First-principles data

ordered Sr₀.₅Ca₀.₅Au (Fm3̄m)
functional: DFT-r2SCAN
mass per unit volume: 8.47 g/cm3
energy relative to competing phases: 71 meV/atom
cohesive energy Ec: 3.45 eV/atom
total density of states (TDOS) at EF: 0.64 per eV per atom

LiSbS₂ (Pna2₁)
functional: r²SCAN+rVV10
mass per unit volume: 3.90 g/cm3
energy relative to competing phases: 14 meV/atom
cohesive energy Ec: 3.42 eV/atom

Ta₃Li₁₁O₉F₄ (Cm)
functional: r²SCAN+rVV10
mass per unit volume: 5.65 g/cm3
energy relative to competing phases: 37 meV/atom
cohesive energy Ec: 5.41 eV/atom

defect chalcopyrite CdGa2S4 (I-4)
functional: DFT-r2SCAN
mass per unit volume: 3.95 g/cm3
energy relative to competing phases: -30 meV/atom
experiment: density 4.03 g/cm³ (defect chalcopyrite)

sodium bis(oxalato)borate (NaBC₄O₈) (I4̄2m)
functional: DFT-r2SCAN
mass per unit volume: 2.12 g/cm3
energy relative to competing phases: 86 meV/atom
cohesive energy Ec: 5.83 eV/atom

ZrTiO4 (Pnc2)
functional: DFT-r2SCAN
mass per unit volume: 4.95 g/cm3
energy relative to competing phases: 35 meV/atom
cohesive energy Ec: 7.12 eV/atom
experiment: ZrTiO4 (orthorhombic, Pbcn): density 5.15 g/cm³ (theoretical density from unit cell)

SnPbCl₄ (P2₁/m)
functional: r²SCAN+rVV10
mass per unit volume: 5.01 g/cm3
energy relative to competing phases: 4 meV/atom
cohesive energy Ec: 3.31 eV/atom

Li₇B₂ (P6̄m2)
functional: DFT-r2SCAN
mass per unit volume: 0.78 g/cm3
energy relative to competing phases: 34 meV/atom
cohesive energy Ec: 2.68 eV/atom
total density of states (TDOS) at EF: 0.34 per eV per atom

RbNaNb2O6 (Pm)
functional: DFT-r2SCAN
mass per unit volume: 4.95 g/cm3

Sc₂ON (I4₁/amd)
functional: DFT-PBEsol
mass per unit volume: 4.56 g/cm3
total density of states (TDOS) at EF: 0.26 per eV per atom

Al₃Ir₄Mg (Im3̄m)
functional: DFT-r2SCAN
mass per unit volume: 13.34 g/cm3
energy relative to competing phases: -1 meV/atom
cohesive energy Ec: 6.07 eV/atom
total density of states (TDOS) at EF: 0.13 per eV per atom

Na3PO4 (P21/m)
functional: DFT-r2SCAN
mass per unit volume: 2.57 g/cm3
cohesive energy Ec: 4.60 eV/atom
experiment: Na3PO4 (P-421c): cohesive energy 3550.7 kJ/mol, or 4.6 eV per atom (enthalpy of atomisation at 298.15 K)

Lu2Ru (I4/mmm)
functional: DFT-PBEsol
mass per unit volume: 11.30 g/cm3
total density of states (TDOS) at EF: 0.43 per eV per atom

CrLiF₄ (Cmmm)
functional: r²SCAN+U
mass per unit volume: 3.53 g/cm3
energy relative to competing phases: 7 meV/atom

RuY₂I₂ (P2₁/m), nonmagnetic calculation
functional: r²SCAN+rVV10
mass per unit volume: 5.89 g/cm3
cohesive energy Ec: 4.58 eV/atom
total density of states (TDOS) at EF: 0.111 per eV per atom

Cr₃ScSe₄S₂ (P1̄)
functional: DFT-r2SCAN
mass per unit volume: 4.71 g/cm3
energy relative to competing phases: 23 meV/atom
cohesive energy Ec: 4.22 eV/atom

Li2LuAlC2 (P3m1)
functional: r²SCAN+rVV10
mass per unit volume: 6.21 g/cm3
cohesive energy Ec: 4.65 eV/atom
total density of states (TDOS) at EF: 0.006 per eV per atom

BiSbO₃ (F4̄3m)
functional: r²SCAN+rVV10
mass per unit volume: 7.29 g/cm3
energy relative to competing phases: 72 meV/atom
cohesive energy Ec: 4.14 eV/atom

Ba2PtH2O2 (I4/mmm)
functional: DFT-r2SCAN
mass per unit volume: 8.07 g/cm3
energy relative to competing phases: 133 meV/atom
cohesive energy Ec: 4.46 eV/atom
total density of states (TDOS) at EF: 0.08 per eV per atom

BaBiI (P4/nmm)
functional: r²SCAN+rVV10
mass per unit volume: 6.80 g/cm3
cohesive energy Ec: 3.57 eV/atom
total density of states (TDOS) at EF: 0.13 per eV per atom

MgSb (P6₃/mmc)
functional: DFT-r2SCAN
mass per unit volume: 4.67 g/cm3
energy relative to competing phases: 207 meV/atom
cohesive energy Ec: 2.35 eV/atom
total density of states (TDOS) at EF: 0.62 per eV per atom

ordered TlI₁.₅Br₀.₅ (I4mm)
functional: r²SCAN+rVV10
mass per unit volume: 6.01 g/cm3
energy relative to competing phases: 31 meV/atom
cohesive energy Ec: 2.30 eV/atom

CdNaF₃ (Cmcm)
functional: DFT-r2SCAN
mass per unit volume: 4.75 g/cm3
energy relative to competing phases: 42 meV/atom
cohesive energy Ec: 3.59 eV/atom

Al₆Hf₇ (R3̄m)
functional: DFT-r2SCAN
mass per unit volume: 9.54 g/cm3
energy relative to competing phases: 49 meV/atom
cohesive energy Ec: 5.49 eV/atom
total density of states (TDOS) at EF: 0.43 per eV per atom

HgFrSb (P6₃/mmc)
functional: optB86b-vdW
mass per unit volume: 7.33 g/cm3
energy relative to competing phases: -34 meV/atom
total density of states (TDOS) at EF: 0.05 per eV per atom

IrCaLiH₆ (R3m)
functional: DFT-r2SCAN
mass per unit volume: 3.92 g/cm3
energy relative to competing phases: 140 meV/atom
cohesive energy Ec: 3.26 eV/atom

Sr₃GeN (Cmcm)
functional: r²SCAN+rVV10
mass per unit volume: 4.35 g/cm3
energy relative to competing phases: 77 meV/atom
cohesive energy Ec: 3.60 eV/atom
total density of states (TDOS) at EF: 0.21 per eV per atom

Y₄B₅F₄ (Amm2)
functional: DFT-r2SCAN
mass per unit volume: 4.61 g/cm3
energy relative to competing phases: 42 meV/atom
cohesive energy Ec: 6.08 eV/atom
total density of states (TDOS) at EF: 0.20 per eV per atom

PtLuB (Pnma)
functional: DFT-PBE
mass per unit volume: 13.94 g/cm3
energy relative to competing phases: 266 meV/atom
cohesive energy Ec: 6.00 eV/atom
total density of states (TDOS) at EF: 0.48 per eV per atom

Ca2ZnSiI (R3m)
functional: r²SCAN+rVV10
mass per unit volume: 3.89 g/cm3
cohesive energy Ec: 3.40 eV/atom
total density of states (TDOS) at EF: 0.274 per eV per atom

Na₂Sr₂Ti₄VSi₂O₂₀P (P1)
functional: DFT-r2SCAN
mass per unit volume: 3.75 g/cm3
energy relative to competing phases: 23 meV/atom
cohesive energy Ec: 6.14 eV/atom

Mo₂CH (I4₁/amd)
functional: DFT-PBEsol
mass per unit volume: 8.99 g/cm3
total density of states (TDOS) at EF: 0.44 per eV per atom